DFT results

1. tetragonal BeCu2SiS4 in I-42m, No. 121, +3% biaxial strain in the (100) plane: r2SCAN+D4 volume 16.8 Å³ per atom